Task: estimate the r²SCAN result for the (10-10) facet of PdCa2Ge3 in No. 191 (outermost layer half a plane of Ca, subsurface 2 Ge).
Answer: mean of the two principal surface stresses (tension positive) 0.7 N/m

Task: estimate the r²SCAN result for the (103) surface of PdPt2 in I4/mmm (ending in PdPt2 over PdPt2).
Answer: surface relaxation Δz of the outer Pt atoms (relative to the slab center, outward positive) -0.02 Å and surface relaxation Δz of the outer Pd atoms (relative to the slab center, outward positive) 0.02 Å

Task: estimate the HSE06 result for F_O in orthorhombic scandium tungstate (site 8d at 0.17 0.36 0.2).
Answer: transition level ε(+/0) measured from the VBM 4.22 eV, transition level ε(+/0) measured down from the CBM 1.53 eV, transition level ε(0/−) measured from the VBM 5.50 eV and transition level ε(0/−) measured down from the CBM 0.25 eV

Task: estimate the r²SCAN result for the (100) facet of Rh5MgSc4 in No. 123 (outermost layer 5 Rh, subsurface Sc4Mg).
Answer: work function φ 4.0 eV